Computed values

With r2SCAN, we obtain for MnPtZnGa (space group I-4m2) a resistivity times mean free path along worst axis of 27.3 ×10⁻¹⁶ Ω m². Calculations on MgIrP (space group P2₁/c, No. 14) with r2SCAN yield a states at Fermi level with spin-orbit coupling of 0.12 per eV per atom and a cohesive energy with spin-orbit coupling of 4.50 eV/atom.